Computed values

a photovoltaic cell's simulation (drift-diffusion, with HSE06's gap and AMSET on r²SCAN's bands) run on Ba₃ZnO₄ (R-3c), light: 250, lifetime: 1, gap: HSE06, bands: semilocal finished: cell efficiency under the laser at 250 nm = 51.5 %, open-circuit voltage under the laser at 250 nm = 2.93 V, short-circuit current per watt under the laser at 250 nm = 197 mA/W, fill factor under the laser at 250 nm = 89 %